- Si(111) with an overlayer of SiO2 (model 2), Si dangling bond (backed by three Si, a centre of the Pb family) (charge +1; 1.5 Å into the Si from the interface; nearest its centre are Si at 0.0 Å, Si at 2.3 Å and Si at 2.3 Å) in a stack: PBEsol on HSE06 geometries (remark: atoms' shifts narrowly missed their lab check; one small model of the interface) initial-state contribution to the defect-induced Si 2p binding-energy shift ΔEB, averaged over 4 atoms at a distance of 3.9 Å from the defect center 0.38 eV, defect-induced initial-state O 1s CLS of a single atom at 3.9 Å from the centre of the defect 0.33 eV, defect-induced initial-state Si 2p CLS of a single atom at 4.0 Å from the centre of the defect 0.37 eV, defect-induced initial-state O 1s CLS of a single atom at 4.0 Å from the centre of the defect 0.32 eV, initial-state contribution to the defect-induced Si 2p binding-energy shift ΔEB, averaged over 2 atoms at a distance of 4.1 Å from the defect center 0.33 eV
- gaseous SiH2(NsBu2), name: (di-sec-butylamido)dihydridosilicon: G0W0@ωB97X-D3(BJ)//ωB97X-D3(BJ) (remark: not checked against measurements) vertical ionization energy from occupied level 25 (counted from the HOMO, degenerate levels as one) 23.2 eV, vertical ionization energy from occupied level 26 (counted from the HOMO, degenerate levels as one) 24.3 eV, vertical ionization energy from occupied level 27 (counted from the HOMO, degenerate levels as one) 25.3 eV, vertical ionization energy from occupied level 28 (counted from the HOMO, degenerate levels as one) 27.8 eV
- bare Rh(111), band of the C-O stretch of CO bonded to Ni (one mode per cell) at the reacting site after the step Ni(CO)4 → Ni(CO)3* + CO*, 1.0 nm² cell: rev-vdW-DF2 (remark: the product may have lower forms) mean bond distance of the stretching bonds 1.146 angstrom
- monoclinic ZrO2 (space group P21/c), N on O's site next to Y on Zr's site, charge +3, spin 1/2, on the O site with 3 Zr at a mean 2.09 Å, about C1 symmetry, nucleus: O with 1 N at 1.34 Å and 3 Zr at 2.28 to 2.58 Å, 1.34 Å from the atom with the most spin: r²SCAN on HSE06 geometries (remark: in a test radical the isotropic part was over 25% off the all-electron value) isotropic hyperfine parameter a for ¹⁷O -30.9 MHz, anisotropic ¹⁷O hyperfine coupling constant b (A∥ = a + 2b) -32.4 MHz
- amorphous SiO2 with 4.1 OH per nm², band of the Mo-Cl stretch of Cl bonded to Mo (mixed with the Mo-O stretch of OH bonded to Mo and Si; 2 modes per cell) at the reacting site before the step O-H* + O-MoCl4* → (O)2MoCl3* + HCl (earlier: MoCl5 binds at O-H and loses Cl as HCl), 1.5 nm² cell: PBEsol (remark: one small patch, and a learned potential made the glass) mean bond distance of the stretching bonds 2.235 angstrom
- polar orthorhombic (Pca21) Hf0.5Zr0.5O2 with Sc on 6.25% of the cation sites and H on 3.12% of the anion sites, stress-free, one quasi-random Hf15Zr15Sc2O62H2 cell, single domain, axis 1 the long one and 3 along the polarization as counted from fluorite: r2SCAN (remark: not checked against measurements) elastic constant C11 365 GPa, elastic constant C22 390 GPa, elastic constant C33 390 GPa, elastic constant C23 128 GPa, elastic constant C13 106 GPa, elastic constant C12 138 GPa
- monoclinic hafnium oxide, barium–hydrogen defect pair (Ba_Hf–H_i), net spin 1 μB at charge 0 and 0 μB at charge -1, in a metastable form at charge -1: HISS (remark: one charge is never the lowest (negative U); the host also self-traps holes; such barriers missed their lab check, and real ones can be far lower) Eb (Marcus), hole capture, q = -1 0.01 eV
- gas-phase dissociation V(NtBu)F3⁻ → VF3⁻ + NtBu: ωB97M-V//ωB97X-D3(BJ) (remark: not checked against measurements) 0 K dissociation energy 3.77 eV
- clean Al(111), surface Al atom (bonded to 9 Al, and to Hf of the adsorbate; 0.1 Å above the adsorbate-free surface's top heavy atom; one of 2 alike) beside intact adsorbed Hf(NEtMe)4, coverage 0.69 per nm²: r²SCAN+rVV10 shortest Al–Al bond 2.81 angstrom, maximum bond distance r_max(Al–Al) 2.90 angstrom, length of the Al-Hf bond to the adsorbed species 3.23 angstrom
- amorphous GaZnO_x (Ga/Zn = 2/1), O atom (neighbours Ga at 1.82 Å (which has 5 O), Ga at 1.82 Å (4 O), Zn at 1.98 Å (4 O); 2.67 Å from the defect) at interstitial H (charge -1; as H on metal; nearest metals Ga at 1.5 Å, Zn at 2.4 Å, Ga at 2.5 Å, Ga at 2.9 Å and Ga at 3.3 Å): LAK ΔSCF on r²SCAN geometries (remark: not checked against measurements; a learned potential made the glass; usually not the lowest form at this charge; without the cell's charged background, about 0.2 eV higher per unit of positive charge) O 1s binding energy relative to the average for oxygen in the defect-free film -0.21 eV
- ZrO2 on Si(001) with an interfacial SiO2 layer, Si atom (bonded to 1 O at 1.70 Å and 2 Si at 2.42 to 2.43 Å; 0.0 Å from the defect's centre; 0.1 Å into the Si from the Si/SiO2 interface at the channel's lower face) at a Si dangling bond (backed by two Si and one O) (charge -1; 0.1 Å into the Si from the Si/SiO2 interface at the channel's lower face) in a stack: PBEsol ΔSCF on HSE06 geometries (remark: atoms' shifts narrowly missed their lab check; one small model of the interface; the frozen core made Si's shifts 12% too large in test molecules) Si 2p binding energy minus its mean over interior atoms of the silicon without the defect -0.41 eV, Si 2p initial-state shift with respect to the average binding energy in the interior of the silicon without the defect -0.70 eV, final-state relaxation part of the Si 2p chemical shift vs. the average line inside defect-free silicon 0.29 eV
- alpha-alumina (space group R-3c), silicon–zinc defect pair (Si_Al–Zn_Al), charge +1, C1 symmetry, atom: the defect's Si, with 6 O as neighbours: r2SCAN (remark: a nearby empty level may soften the modes too much) single-atom spring constant k_max along the stiffest direction with all other atoms clamped 31.6 eV/Å², on-site force constant along the intermediate principal axis (all other atoms fixed) 28.0 eV/Å², self-force constant along the softest principal axis with the rest of the lattice frozen 25.3 eV/Å²
- substitutional platinum on an tungsten site in a-Ru46W28N26, mean over sites: RPBE on r²SCAN geometries (remark: not checked against measurements; a learned potential made the glass; only 2 sites gave a value) substitutional formation energy referenced to bulk Pt and bulk W 1.25 eV
- gas-phase ligand exchange CuI + Al(N(CH3)2)3 → Cu(N(CH3)2) + Al(N(CH3)2)2I: collision-limit rate theory on ωB97M-V//ωB97X-D3(BJ) (remark: not checked against measurements; no saddle was found, and the real rate may be far lower; the pair may be trapped as a complex) log10 k∞ at 100 °C (upper limit, k∞ in cm³ molecule⁻¹ s⁻¹) -25.4, log10 k∞ at 200 °C (upper limit, k∞ in cm³ molecule⁻¹ s⁻¹) -21.7, log10 k∞ at 300 °C (upper limit, k∞ in cm³ molecule⁻¹ s⁻¹) -19.2, log10 k∞ at 400 °C (upper limit, k∞ in cm³ molecule⁻¹ s⁻¹) -17.4
- 4H-SiC (space group P63mc), C on Si's site next to C on Si's site, 4H polytype, charge +1, spin 1/2, on the quasi-cubic site of Si and the quasi-cubic site of Si, about C1 symmetry, nucleus: Si with 4 C at 1.86 to 1.91 Å, 1.91 Å from the atom with the most spin: r²SCAN on HSE06 geometries (remark: the isotropic part lacks core polarization) Si-29 contact hyperfine constant 31.8 MHz, silicon-29 dipolar hyperfine coupling constant (A∥ − A_iso)/2 1.66 MHz
- zinc-blende GaAs (space group F-43m), Ga on As's site next to Te on As's site, charge 0, spin 1/2, about Cs symmetry, nucleus: Te with 4 Ga at 2.67 to 2.77 Å, part of the defect, 3.94 Å from the atom with the most spin: r²SCAN on HSE06 geometries (remark: the isotropic part lacks core polarization; in a test radical the isotropic part was over 25% off the all-electron value) Fermi contact hyperfine coupling of ¹²⁵Te -190 MHz, anisotropic ¹²⁵Te hyperfine constant b (A∥ = a + 2b) -59.5 MHz
- adsorbed Si(CH3)2(CHCH2) on θ-CuAl2(101) with mixed Al/Cu termination: r²SCAN+rVV10//rev-vdW-DF2 (remark: the same calculation in rev-vdW-DF2 missed its lab check) reaction energy to form it from the gases CH4, SiH4 and H2 2.32 eV
- reaction Al(C2H5)3* → Al(C2H5)2* + C2H5* on Al-terminated RuAl(100) precovered with 1.9 dmbd per nm², 1.61 nm² cell, dmbd: 2,3-dimethylbutadiene: RPBE//rev-vdW-DF2 (remark: the layer rearranges into a higher form than its reference, and a lower one may exist; the clean surface's cell may differ in width) coverage-induced shift of the transition-state energy from its clean-surface value, both relative to the gas phase 2.13 eV
- zinc blende gallium phosphide, substitutional platinum impurity at the gallium site (Pt_Ga), net spin 2 μB at charge +1 and 3 μB at charge 0: HISS (remark: the spin is unsure) mass-weighted atomic displacement between the relaxed +1 and 0 charge states 1.68 amu^½ Å, largest atom displacement on changing charge state, +1/0 0.09 angstrom
- near-interfacial C_i defect in an a-Al2O3/a-InGa3Zn2O8 stack, 0.8 Å into the amorphous InGa3Zn2O8 from interface 2, bonded to 1 Ga + 2 O at charge +2, bonded to 1 Ga + 1 In + 1 O at charge 0: HSE06 (remark: one site in one model) net spin magnetic moment in charge state +1 1 μB, d(C–O), shortest bond of the C atom, q = +1 1.182 angstrom, IAO charge on the carbon atom (q = +1) 0.02 e, largest Hirshfeld atomic magnetic moment, on C, in charge state +1 0.31 μB
- amorphous In-Ga oxide (In:Ga = 1:2), Ga atom (bonded to 4 O at 1.82 to 1.92 Å) (the higher in coupling of 2 such), defect-free, quenched sample 6: r²SCAN with semicore states (remark: such values missed their lab check; a learned potential made the glass) ⁷¹Ga quadrupole coupling constant (C_Q) 23.9 MHz
- non-crystalline In–Ga–Zn oxide with [In]:[Ga]:[Zn] = 3:1:1, In atom (bonded to 6 O; 3.52 Å from the defect) at an O vacancy with one H 2.7 Å away (charge -1; as H on metal; the missing O was bonded to 4 In; the metals nearest to the vacant site are In at 1.9 Å, In at 2.3 Å, In at 2.6 Å, In at 2.7 Å and In at 2.8 Å): r2SCAN (remark: such values missed their lab check, which had only other elements; a learned potential made the glass; it may ionize in a larger cell; metals trap two of the electrons, and in HSE06 such forms are almost never as stable as charge +1) ¹¹⁵In quadrupolar coupling constant C_Q 367 MHz, EFG asymmetry parameter η 0.67
- SiO2 on 4H-SiC(1-100), C atom (bonded to 3 Si at 1.79 to 1.81 Å; 2.8 Å from the defect's centre; 0.8 Å into the 4H-SiC from the interface) at C on Si's site (charge -1; spin moment 1 μB; 2.3 Å into the 4H-SiC from the interface) in a stack: r²SCAN ΔSCF on HSE06 geometries (remark: atoms' shifts narrowly missed their lab check; one small model of the interface; the mean of any spin-split line) C 1s core-level shift relative to the same atom in the defect-free structure -2.43 eV
- O at the fcc Ir Σ5 (310)[001] symmetric tilt GB, one solute atom per 0.94 nm²: PBEsol (remark: the same calculation in r2SCAN missed its lab check) solute segregation energy to the lowest-energy site from a substitutional site in bulk Ir (negative if bound) -1.67 eV